Calculations on a nearest-neighbor Ca_Ga–Be_Ga pair in wurtzite gallium(III) nitride (energetically preferred configuration in each charge state) with DD-r²SCAN (remark: not checked against measurements) yield a trace of the relaxation volume tensor for q = -1, E_F at the VBM of 3.8 Å3, a V_rel (q = -1, E_F = CBM) of -2.2 Å3, a linear strain dependence of the formation energy under in-plane biaxial tension on (001), defect charge -1, Fermi level pinned at the valence band edge of -74 meV/%, a strain derivative of the defect formation energy for uniaxial stress along [100] (tensile strain positive), charge state -1, E_F at the VBM, minimum over defect orientations of -34 meV/% and an upper limit over orientations of the formation energy vs. tensile strain slope, uniaxial stress along [100], charge -1, Fermi energy at the valence band edge of -20 meV/%.

Calculations on a nearest-neighbor H_i–La_Hf pair in o-hafnium dioxide (Pca2_1) (charge 0, C1 symmetry, local vibrational mode: the 2nd highest of 2, a bend or wag of H across its bond to O) with DFT (r2SCAN) yield a Δω_harm (¹⁶O → ¹⁸O at an O site 0.97 Å from the defect H) of -2.2 cm^-1.

With r²SCAN on HSE06 geometries, we obtain for Ta_Ti in rutile titania (charge 0, spin 1/2, about C2v symmetry, nucleus: Ti with 6 O at 2.00 to 2.03 Å, with the most spin) (remark: not checked against measurements; the defect's images may have set the spin's place) a ⁴⁷Ti quadrupolar coupling constant of 16.6 MHz.

Calculations on randomly distributed substitutional Pd on Ta sites in Ta (tantalum metal) (Im-3m) (concentration of 3.0 per 100 host sites) with DFT (PBEsol) yield a typical nearest-neighbor distance d(Pd–Pd) of 4.72 angstrom, a typical shortest Pd–Ta distance for each Pd atom of 2.82 angstrom and a typical nearest-neighbor distance d(Ta–Ta) of 2.81 angstrom.

With hybrid DFT (HSE06), we obtain for a nearest-neighbor Cu_i–Sn_Si pair in quartz (silicon dioxide) (P3_221) (charge 0, spin 1/2, about C1 symmetry, nucleus: O with 1 Si at 1.59 Å and 1 Sn at 1.97 Å, 1.97 Å from the atom with the most spin) (remark: this charge is never the stable one) a ¹⁷O isotropic hyperfine coupling constant of -113 MHz, a ¹⁷O dipolar hyperfine coupling T (A∥ = a_iso + 2T) of -23.5 MHz, a ¹⁷O quadrupole coupling constant of -4.34 MHz, an asymmetry of the EFG tensor of 0.79, a net spin within the atom's Voronoi cell of 0.142 electrons and a s-orbital spin population in the atom's PAW sphere of 0.013 electrons.

With CCSD(T)//ωB97X-D3(BJ), we obtain for gas-phase GeCl4(NH3) fragmenting into GeCl3(NH3) and atomic chlorine (remark: not checked against measurements) a BDE at 0 K of 3.45 eV.

With r²SCAN on HSE06 geometries, we obtain for a nearest-neighbor Ti_Al–C_N pair in 2H-aluminum nitride (charge +1, spin 1/2, about C3v symmetry, nucleus: Al with 4 N at 1.89 to 1.90 Å, 2.97 Å from the atom with the most spin) a quadrupole coupling constant C_Q(²⁷Al) of 1.48 MHz and a net spin within the atom's Voronoi cell of -0.003 electrons.

Calculations on an O atom (neighbours Ga at 1.87 Å (which has 4 O), Zn at 1.93 Å (4 O), In at 2.23 Å (6 O); 1.43 Å from the defect) at an O vacancy (charge +2; the missing O was bonded to 2 Ga and 1 Zn; nearest metals Zn at 2.0 Å, Ga at 2.3 Å, Ga at 2.6 Å, In at 3.0 Å and Ga at 3.7 Å) in amorphous In-Ga-Zn-O (In:Ga:Zn = 1:4:1) with r²SCAN with a full core hole (remark: such values missed their lab check; a learned potential made the glass; includes a lasting rearrangement of the glass) yield a ΔE_onset (O K-edge XAS, relative to the same atom without the defect) of 0.31 eV and an O K-edge XANES centroid shift (same atom, with defect minus without) of -0.67 eV.

With hybrid DFT (HSE06), we obtain for a nearest-neighbor Ga_Hf–Ga_Hf pair in HfZrO4 (HZO) (Pc) (polar orthorhombic phase, Hf and Zr in alternate (001) planes, charge -1, spin 1/2, about C1 symmetry, nucleus: O with 1 Hf at 2.04 Å, 1 Ga at 2.16 Å, 1 Zr at 2.16 Å and 1 O at 2.27 Å, 2.27 Å from the atom with the most spin) (remark: this charge is never the stable one) a PAW-sphere p spin population of the atom of 0.224 electrons.

Calculations on an O atom (bonded to 4 In; 3.62 Å from the defect) at an O vacancy holding one H (charge -1; as H on metal; the missing O was bonded to 3 In; nearest metals In at 1.7 Å, In at 1.9 Å, In at 2.2 Å, In at 3.3 Å and In at 3.7 Å) in amorphous ternary oxide containing indium and zinc in a mole ratio of 2 to 1 with DFT (r2SCAN) (remark: not checked against measurements; a learned potential made the glass; it may ionize in a larger cell; metals trap two of the electrons, and in HSE06 such forms are almost never as stable as charge +1; without the cell's charged background, about 0.2 eV higher per unit of positive charge; with the core hole its sign may differ) yield an O 1s XPS binding energy shift (initial-state approximation) referenced to the mean of all O sites in the defect-free film of -0.05 eV and an initial-state O 1s core-level binding energy shift relative to the same atom in the defect-free structure of -0.18 eV.

Calculations on the reaction Rh(acac)(cod)* + O* → Rh(cyclo[CH2CH2CHCHCH2CHCHCH])(acac)* + OH* on Rh(111) precovered with 5.1 O per nm² (1.57 nm² cell, acac: acetylacetonate, cod: 1,5-cyclooctadiene) with RPBE//rev-vdW-DF2 (remark: the clean surface's cell may differ in width; it binds differently on the clean surface) yield a transition-state destabilization relative to the clean surface, both energies referenced to the gas (positive = less stable) of 0.76 eV.

With r²SCAN ΔSCF on HSE06 geometries, we obtain for an In atom (bonded to 4 O at 2.02 to 2.10 Å; 3.0 Å from the defect's centre; 5.4 Å into the amorphous InGa3Zn2O8 from the interface) at an O vacancy with added 2 H (charge +2; 5.9 Å into the amorphous InGa3Zn2O8 from the interface) in a stack of a-HfO2/a-InGa3Zn2O8 stack (remark: atoms' shifts narrowly missed their lab check; one small model of the interface; includes a wider rearrangement of the stack; atoms move off their sites; the passivant doesn't stay bonded at the defect) an In 3d CLS vs. the same atom with the defect absent of 0.28 eV.

With r²SCAN+rVV10, we obtain for the reaction Zr-O + H2S → Zr-SH + H-O of one molecule with one Zr-O bond in non-crystalline ZrO2 (attack on Zr bonded to 6 O, cleaving one typical 2.04 Å bond to O that links 3 Zr, at 106° and 142° to that bond) (remark: this method missed its lab check on reaction energies; a learned potential made the glass; other bonds change too; the search is unsure in glasses with a metal; the attacked bond doesn't fully break) a reaction Gibbs energy at 25 °C and 1 bar partial pressure of each gas of 2.19 eV, a reaction Gibbs energy at 400 °C and 1 bar partial pressure of each gas of 2.88 eV and a reaction Gibbs energy at 900 °C and 1 bar partial pressure of each gas of 3.77 eV.

With DD-r²SCAN, we obtain for a nearest-neighbor Te_Si–Bi_Si pair in diamond cubic silicon (Fd-3m) (spin magnetic moments of 1 and 0 μB in charge states +2 and +1, respectively) (remark: one charge is never the lowest (negative U); it has rearranged away from the named sites; the pair isn't bound at some charges; such values missed their lab check) a vertical emission energy for radiative capture of an electron by the defect in charge state +2 of 0.62 eV and an optical ionization energy (vertical) for hole detrapping from charge +2 of 0.53 eV.

With LAK on r²SCAN geometries, we obtain for a Ga atom (bonded to 4 O; 2.47 Å from the defect) at interstitial H (charge -1; as a hydroxyl; nearest metals Ga at 2.5 Å, In at 2.5 Å, In at 2.7 Å, In at 2.7 Å and In at 2.8 Å) in amorphous In-Ga oxide (In:Ga = 1:1) (remark: such values missed their lab check; a learned potential made the glass; it may ionize in a larger cell; metals trap two of the electrons, and in HSE06 such forms are almost never as stable as charge +1; includes a lasting rearrangement of the glass) a ⁷¹Ga quadrupole coupling constant (C_Q) of -15.4 MHz.

Calculations on gaseous VOCl (name: chlorooxovanadium) with G0W0@ωB97X-D3(BJ)//ωB97X-D3(BJ) (remark: not checked against measurements) yield a negative of the energy of occupied level 7 relative to vacuum, counted from the highest, degenerate levels grouped of 13.5 eV, a negative of the energy of occupied level 8 relative to vacuum, counted from the highest, degenerate levels grouped of 23.9 eV and a negative of the energy of occupied level 9 relative to vacuum, counted from the highest, degenerate levels grouped of 28.0 eV.

With DFT (r2SCAN), we obtain for an O atom (bonded to 1 In and 2 Ga; 3.22 Å from the defect) at an O vacancy (charge 0; the missing O was bonded to 2 Ga and 1 Zn; nearest metals Ga at 0.9 Å, Ga at 2.0 Å, Zn at 2.2 Å, Zn at 2.9 Å and Ga at 3.2 Å) in amorphous In-Ga-Zn-O (In:Ga:Zn = 2:3:1) (remark: not checked against measurements; a learned potential made the glass; includes a lasting rearrangement of the glass; with the core hole its sign may differ) an O 1s XPS binding energy shift (initial-state approximation) referenced to the mean of all O sites in the defect-free film of 0.07 eV and an initial-state O 1s core-level binding energy shift relative to the same atom in the defect-free structure of -0.33 eV.

With DFT (r2SCAN), we obtain for a Ga atom (bonded to 4 O at 1.82 to 1.87 Å) in amorphous In-Ga-Zn-O (In:Ga:Zn = 5:1:6) (pristine structure from quench run 7) (remark: such values missed their lab check; a learned potential made the glass) a ⁷¹Ga quadrupole coupling constant (C_Q) of -6.3 MHz and an asymmetry η_Q of the quadrupole coupling tensor of 0.67.

Calculations on the loss of one I atom from adsorbed MoI4 to the Mo(110) surface, leaving MoI3* and I*, at a CH3 precoverage of 7.1 per nm² (simulation cell of 1.12 nm² in the surface plane) with rev-vdW-DF2 (remark: the layer rearranges into a higher form than its reference, and a lower one may exist) yield a Mo-I bond length in the transition state (breaking bond) of 3.40 angstrom, a magnitude of the TS imaginary frequency with the slab atoms held fixed of 16 cm^-1, a net Bader charge of the adsorbate at the transition state of -0.92 e and a ZPVE correction to the forward barrier height of -0.01 eV.

Calculations on the first saddle point on the reaction path for Si–N bond rupture by HF in water-solvated SiF3-N(CH3)2 (cluster model for SiCN) (3 further explicit waters, etchant at 1 mol/L, associative path; at this point: Si-F forms and H transfer) with ωB97M-V/SMD//B3LYP-D4 yield a Wiberg bond index of the Si–N bond to the leaving group of 0.79, a partial charge on the central Si from IAO population analysis of 2.03 e, a partial charge on the leaving nitrogen from intrinsic atomic orbital analysis of -0.72 e and a Wiberg bond index of the forming Si–F bond of 0.16.

Calculations on SrZrO3 in the perovskite structure with 1 vacant Zr site and 2 vacant O sites for every 8 formula units (relaxed to zero stress, lowest-energy configuration sampled, SG P1) with DD-PBE0 on r²SCAN+rVV10 geometries (remark: not checked against measurements; the perovskite cell is partly reconstructed) yield a computed band gap of 5.4 eV.

With hybrid DFT (HSE06), we obtain for F on O's site in amorphous In-Ga-Zn oxide (In:Ga:Zn = 3:1:1) (at an O site originally bonded to Zn at 1.91 Å, In at 2.02 Å, In at 2.03 Å) (remark: a learned potential made the glass; not checked against measurements; one site in one model) a Fermi level, counted upwards from the conduction band minimum, at which the ion takes two electrons and parts into a neutral O vacancy and a distant ion (charge +1) of 0.33 eV.

With B3LYP-D4/C-PCM, we obtain for the third transition state in the aqueous cleavage of the Ta-O bond of TaO(OH)2-OTaO(OH)2 (a cluster model of Ta2O5) by two HF (3 further explicit waters, etchant at 1 mol/L, its parts already together, a path on which the metal first binds the new group; at this point: 2 H transfers) an abs(ν_imag) of 714 cm^-1.

With rev-vdW-DF2, we obtain for the reaction Ti(N(CH3)2)2Cl* → Ti(N(CH3)2)2* + Cl* on Si/Ti-terminated C54-TiSi2(131) (axes a < b < c) (remark: this method missed its lab check; the barrier may be too low, as DFT didn't follow the whole path) a barrier height from the adsorbed reactant to the transition state of 0.93 eV.

Calculations on the solution-phase reaction CH3COOH + Si(OH)3(OSiF3) → SiF3(OC(O)(CH3)) + Si(OH)4 (solvent: water) (in pure water, 1 M undissociated molecules, continuum solvation only) with DLPNO-CCSD(T)/CBS//B3LYP-D4 plus ωB97M-V/SMD solvation (remark: checked against only a few measurements) yield a ΔG of reaction (25 °C) of 39.7 kJ mol⁻¹.

Calculations on an O vacancy with one H 3.9 Å away (charge 0; as H on metal; the missing O was bonded to 2 Ga and 1 Zn; the metals nearest to the vacant site are Zn at 1.4 Å, Ga at 1.9 Å, Ga at 2.3 Å, Zn at 3.1 Å and Zn at 3.7 Å) in amorphous In-Ga-Zn oxide (In:Ga:Zn = 1:3:2) with LAK on r²SCAN geometries (remark: not checked against measurements; a learned potential made the glass; this form is never the stable one in HSE06) yield a root-mean-square width of the entire electron spin resonance spectrum arising from indium, gallium and hydrogen hyperfine interactions of 55.9 mT, an RMS field spread σ_B of the whole In, Ga and H EPR hyperfine pattern about its center of gravity (largest single-nucleus contribution excluded) of 3.9 mT and a spin participation number divided by the number of atoms in the cell (N ≈ 170) of 0.045.

With r²SCAN on r²SCAN+rVV10 geometries, we obtain for a surface Si atom (bonded to 3 Ge, and to F of the adsorbate; 3.3 Å below the adsorbate-free surface's top heavy atom) beside reacted ClF3 (split into Cl (on Si) and 3 × F (on Si)) on Cl-terminated Si0.5Ge0.5(100)-(2×1) (one Cl per dimer atom) (surface coverage 0.82 nm⁻²) (remark: one random arrangement of the alloy; other products may be lower) an initial-state Bader charge of Si (no core hole) of 1.14 e and an atoms-in-molecules (AIM) charge on Si with the core vacancy present and its charge counted of 0.40 e.

With rev-vdW-DF2, we obtain for an ordered monolayer of the phosphonic acid C11H23O3P (R-PO(OH)2 → RPO3H* + ½ H2, R = undec-10-enyl) on bare W(110) substrate (remark: not checked against measurements; a small difference, which magnifies errors) an energy change per molecule added on taking the packing density from 3.54 to 4.04 per nm² (negative if energy is released) of -3.8 eV and an energy change per molecule added on taking the packing density from 4.04 to 4.72 per nm² (negative if energy is released) of -4.7 eV.

With r²SCAN+rVV10, we obtain for the reaction P-O + H2S → P-SH + H-O of one molecule with one P-O bond in glassy phosphosilicate network of composition Si32P4O74 with 0.125 P atoms per Si (1.58 Å P–O bond, the one site taken for a low TS, attacked P neighbours 4 O, leaving O neighbours 1 P and 1 Si, 143° to the bond, IS with the molecule adjacent) (remark: the glass is a bond-switching model) a leaving-group distance d(P–O_lg) at the attacked P of 1.57 angstrom, a P–S distance (attacked atom to the molecule's S) of 4.77 angstrom, an interatomic distance between the reacting molecule's S and the migrating H of 1.34 angstrom and an O(leaving)–H(transferred) distance of 4.96 angstrom.

With PBEsol at r²SCAN's lattice, we obtain for a nearest-neighbor H_i–V_Zn pair in ZnTe (zinc telluride) (F-43m) (charge -1, C3v symmetry, local vibrational mode: the highest of 2, mainly a stretch of Te-H) a harmonic frequency calculated in the 64-atom host supercell with one k-point of 1834 cm^-1.

Calculations on ZrO2 in the tetragonal P42/nmc structure with V replacing 3.12% of the cations and N replacing 1.56% of the anions (no applied stress, one SQS realization with cell contents Zr31VO63N) with DFT (LDA) (remark: not checked against measurements) yield an average high-frequency dielectric constant ε_∞ of 5.72.

Calculations on Au_Nb in zeta-niobia (μ_i = μ_i(pure element) for every species) with r²SCAN with HSE06 band edges (remark: not checked against measurements) yield a formation energy (E_F = E_g/2) of 11.79 eV and a stable charge state q at midgap E_F of 0.00 e.